[r2SCAN meta-GGA] AuCu4Ag2In2 [C2/m]: electronic DOS in a window of about ±0.2 eV centered on the Fermi energy = 0.261 states/eV per atom
[TM] IrSb [Fm-3m]: electronic DOS in a window of about ±0.2 eV centered on the Fermi energy = 0.542 states/eV per atom, mean Fermi velocity ⟨vF⟩ = 7.554 10⁵ m/s, energy relative to the P63/mmc phase = 405.9 meV per atom
[HSEsol] C14H16As2S6 [P-1], pressure: 4 GPa: calculated band-gap energy = 1.0 eV
[r2SCAN meta-GGA] RuRhFe2P4 [Pm] (remark: doubtful): electronic DOS in a window of about ±0.2 eV centered on the Fermi energy = 0.237 states/eV per atom, near-EF spin polarization = 19.38 %
[r2SCAN meta-GGA] In2Au2Sn3 [I4/mmm], +1.5% uniaxial strain along [010], other dimensions held: electronic DOS in a window of about ±0.2 eV centered on the Fermi energy = 0.398 states/eV per atom
[DFT (PBEsol)] MgCd5Se2Te4 [P3m1]: elastic modulus C33 = 72.08 GPa, elastic modulus C44 = 11.32 GPa, isotropic Poisson ratio (VRH) = 0.359, polycrystalline P-wave velocity = 3.362 km s⁻¹, S-wave velocity of the polycrystalline material = 1.575 km s⁻¹, ΘD (elastic) = 166.8 K
[MACE-MPA-0 (machine-learned potential)] Hf4WN4 [I4/m]: arithmetic mean of the Voigt and Reuss shear moduli = 109.0 GPa, polycrystalline Young's modulus (Hill) = 284.8 GPa, elastic modulus C11 = 372.7 GPa, elastic modulus C12 = 211.1 GPa, elastic modulus C13 = 137.0 GPa, elastic modulus C33 = 499.1 GPa
[r2SCAN meta-GGA] Eu2PBr [R-3m], +2% uniaxial deformation along [11-20] (remark: doubtful: the average over energy may be far from the value at the Fermi level itself, and can even change the other way): electronic DOS in a window of about ±0.2 eV centered on the Fermi energy = 1.939 states/eV per atom
[rMS-RPBEl] RuCuZn2 [Pm-3m]: net spin moment = 0.1 μB/atom
[MACE-MPA-0 (machine-learned potential)] KCrF2Cl2 [P4/mmm] (remark: not the ground state): bulk modulus B0 = 44 GPa
[DFT (PBEsol)] Cr3Pt13 [Amm2] (remark: not the ground state): formation enthalpy = -0.1 eV per atom
[HSE06 hybrid DFT] Pb3Zn3Se4Te2 [P3m1]: calculated smallest valence-to-conduction band gap at the same k-point = 1.380 eV
[DFT (PBEsol)] Sn3Pb3STe5 [Cm]: cell volume per atom = 31 A^3/atom
[HSE06 hybrid DFT] Ni12AlP3 [P4/mmm], pressure: 12 GPa: electronic DOS in a window of about ±0.4 eV centered on the Fermi energy = 0.373 states/eV per atom
[GFN1-xTB (tight binding)] ordered Sn0.1Ge0.3Si0.6 [R3m] (remark: without LO-TO splitting): ω_max(Γ) = 473 cm^-1
[HSE06 hybrid DFT] Cs2SiS3 [C2/m]: calculated smallest valence-to-conduction band gap at the same k-point = 4.103 eV
[r2SCAN meta-GGA] IrIn4 [Im-3m], same cell size and shape as CoIn4: electronic DOS in a window of about ±0.2 eV centered on the Fermi energy = 0.730 states/eV per atom
[r2SCAN meta-GGA] Ni3Ag3Sn2 [P4mm], -3.6% biaxial strain in the (001) plane: electronic DOS in a window of about ±0.2 eV centered on the Fermi energy = 0.574 states/eV per atom, average in-plane stress (tensile positive) = -1.521 GPa
[EAM (force field)] Ti5Co6Ni [Immm] (remark: doubtful: it relaxed to a cell whose proportions differ from the given one's by over 8%): frequency of the lowest Γ-point optical mode (negative values denote imaginary frequencies) = 94.46 cm^-1
[DFT (PBEsol)] hexagonal iron germanide [P6/mmm], -3% uniaxial deformation along [0001]: electronic DOS in a window of about ±0.2 eV centered on the Fermi energy = 0.909 states/eV per atom, near-EF spin polarization = -62.75 %, highest spin magnetic moment among all atomic sites = 1.246 μ_B, energy difference ΔE with respect to the unstrained lattice = 10.52 meV per atom, σ_uniaxial (tensile > 0) = -7.766 GPa; vs experiment: unstrained FeGe (hexagonal, P6/mmm): ordered moment = 1.67 μB (for Fe, 4.2 K)
[DFT (PBEsol)] Eu2Au4AgSn3 [P-4m2]: net spin moment = 1.4 μB/atom
[r²SCAN+D4] oxygen [P4_2/mnm], pressure: 2 GPa: highest spin magnetic moment among all atomic sites = 0.829 μ_B, median optical excitation energy = 15.30 eV
[PET-OMat-S (machine-learned potential)] FeV2InN [P4/mmm]: formation enthalpy = -0.4 eV per atom
[HSE06 hybrid DFT] MgHg2STe2 [Cm], pressure: 1.5 GPa: lattice parameter along the a axis = 14.60 Å, unit-cell parameter b = 4.431 Å, c lattice constant = 6.180 Å, density = 6.524 g/cc, avg. NN distance rNN = 2.585 Å, shortest Mg–X distance (X in the first shell) = 2.408 Å